Simulation summary

PBEsol predicts that Cd3HgS4 (space group Pmn21) has an enthalpy of formation of -0.54 eV/atom.